## trigonal N6Nb4VZr in P3m1
DFT (PBEsol) results
lattice parameter along the a axis: 3.089 Å
lattice parameter c: 15.05 Å
mass density: 7.984 g/cm^3
nearest-neighbor distance averaged over all atoms: 2.165 Å

## monoclinic GeP4Sn2 in P21/m
DFT (PBEsol) results
volume per atom: 27 Å³ per atom

## cubic Pt7Sb in Fm-3m
MACE-MPA-0 (machine-learned potential) results
volume per atom: 16 Å³ per atom

## tetragonal F8PbSnSr2 in P4mm
PBE+D3(BJ) results
formation enthalpy: -3.1 eV atom⁻¹

## trigonal MoN2Ti in P-3m1
r2SCAN+rVV10 results
remark: doubtful
electronic DOS in a window of about ±0.2 eV centered on the Fermi energy: 0.278 states/eV per atom

## Pt4GeSi3 in Pm, on the lattice of Ni4GeSi3
DFT (PBE) results
electronic DOS in a window of about ±0.2 eV centered on the Fermi energy: 0.200 states/eV per atom

## tetragonal Al2CoLa3O9 in P4/mmm
DFT (PBEsol) results
net magnetization: 0.1 μ_B/atom

## CdSnS3 in R-3
HSE03 results
calculated band gap: 1.3 eV